Within DFT-PBEsol, In3BiTa4O16 (space group P1) is found to have a formation enthalpy of -2.34 eV atom⁻¹. rhombohedral SrAl$_{2}$HfO$_{6}$ (space group R3, #146) was studied in HISS (remark: without LO-TO splitting), where its highest-frequency Γ mode without LO–TO splitting equals 776 cm-1. Within DFT-PBEsol, LiNbIrTl (space group F-43m) (remark: doubtful) is found to have a static ε$_{r}$ of 40.6. Within DFT (r2SCAN), triclinic Ba$_{2}$Ga$_{2}$TaNbO$_{10}$ (space group P$\bar{1}$, #2) (+1.2% biaxial strain in the (001) plane) is found to have a total energy per atom referenced to zero strain of 1.855 meV atom⁻¹ and an avg. in-plane stress (+ = tension) of 1.710 GPa.